Simulation summary

Calculations on the (110) facet of LiSc2Pt (Fm-3m) (6.9 Å slab) with DFT (PBEsol) yield a mean density of states in a window of roughly ±0.2 eV centred on E_F of 1.202 states/eV per atom.
With DFT (PBEsol), we obtain for GeSnSi4N8 (Pm) a volumetric mass density of 4.215 g/cm3, an average nearest-neighbour interatomic distance of 1.770 angstrom, an a-axis lattice constant of 7.895 angstrom, a unit cell dimension b of 3.019 angstrom, a lattice constant c of 7.923 angstrom and a conventional unit-cell parameter β of 119.9 °.
With DFT-LDA, we obtain for the (010) surface of NbMo (Cmmm) (18.2 Å film) a mean density of states in a window of roughly ±0.2 eV centred on E_F of 0.763 states/eV per atom.
Calculations on a neutral Cu interstitial in CsAg2I3 (Cmcm) (24-atom cell, from the pure elements) with DFT (PBE) (remark: doubtful: it includes the strain energy of another functional's geometry) yield a formation energy of 2.22 eV.